YbCs₂Cl₄ (I4/mmm) was studied in r2SCAN+rVV10, where its density equals 3.97 g/cm³, its energy above competing phases equals 6 meV/atom and its cohesive energy equals 3.82 eV/atom. Within r2SCAN, Ni₂TbSi₂ (I4/mmm) is found to have a density of 7.45 g/cm³, an energy above competing phases of -58 meV/atom and a states at Fermi level of 0.59 per eV per atom. Within r2SCAN, IrAl₂O₆ (P4₂/mnm) is found to have a density of 6.67 g/cm³, an energy above competing phases of 42 meV/atom, a cohesive energy of 5.62 eV/atom and a states at Fermi level of 0.13 per eV per atom. Tl₄Pt₄Rb₃ (I-43m) was studied in r2SCAN+rVV10, where its density equals 10.26 g/cm³, its energy above competing phases equals 6 meV/atom, its cohesive energy equals 3.51 eV/atom and its states at Fermi level equals 0.38 per eV per atom. Within r2SCAN, CuRhLa (Imma) is found to have a density of 9.23 g/cm³, an energy above competing phases of 60 meV/atom, a cohesive energy of 4.92 eV/atom and a states at Fermi level of 0.40 per eV per atom. Within r2SCAN+rVV10, HfLiON (P4/mmm) is found to have a density of 8.79 g/cm³, an energy above competing phases of 33 meV/atom and a cohesive energy of 6.40 eV/atom. Within r2SCAN+U+rVV10, ZnCu₂O₄ (I4₁/amd) is found to have a density of 5.70 g/cm³ and an energy above competing phases of 79 meV/atom. Be₃Nb₃B (Fd-3m) was studied in r2SCAN, where its density equals 5.86 g/cm³, its energy above competing phases equals 264 meV/atom, its cohesive energy equals 5.43 eV/atom and its states at Fermi level equals 0.57 per eV per atom.